1. Sb2Si2O7 [Fd-3m, no. 227]: RPBE CBM effective mass 0.39 m0
2. ordered Sc0.8In0.2N [R-3m, no. 166]: DFT-r2SCAN CBM effective mass 0.42 m0
3. LaB3O6 [C2/c], +1.2% biaxial strain in the (001) plane: DFT-PBEsol (remark: doubtful) CBM effective mass 9.26 m0
4. Sr2TiSnO6 [P4/mmm, no. 123]: DFT-PBEsol (remark: doubtful) CBM effective mass 1.79 m0
5. ordered Mg0.25Zn0.75O [Pmm2, no. 25], under biaxial strain of -0.75% in the (001) plane: BLYP+D3 CBM effective mass 0.22 m0
6. brownmillerite Ba2In2O5: WC CBM effective mass 0.24 m0
7. GaTe, two-dimensional (2D) nanosheet: DFT-r2SCAN CBM effective mass 0.28 m0
8. YAlSe3 [R32, no. 155]: DFT-PBEsol CBM effective mass 0.64 m0
9. K3LaBr6 [Fm-3m, no. 225]: DFT-r2SCAN CBM effective mass 0.47 m0
10. calcite LuBO3: AM05 CBM effective mass 0.47 m0
11. Pb4SSe2Te [Cm, no. 8]: GLLB-SC (remark: doubtful) CBM effective mass 0.16 m0
12. ZnSe [R3m, no. 160]: DFT-PBEsol CBM effective mass 0.09 m0 [measured: ZnSe (F-43m): electron mass 0.16 m_e (298 K, density-of-states)]
13. Li2TiTeO6 [R3, no. 146]: revTPSS CBM effective mass 0.99 m0
14. GeTiO4 [P312, no. 149], biaxially strained by +1% in the (0001) plane, cell otherwise fixed: DFT-r2SCAN CBM effective mass 1.96 m0
15. W2Mo2S7Se [P3m1, no. 156]: PBE+D3(BJ) CBM effective mass 0.56 m0
16. chalcopyrite MgSiN2 [I-42d, no. 122], +1% [001] uniaxial strain: SCAN (remark: doubtful: the differences between the cells may be largely numerical noise or rounding) CBM effective mass 0.42 m0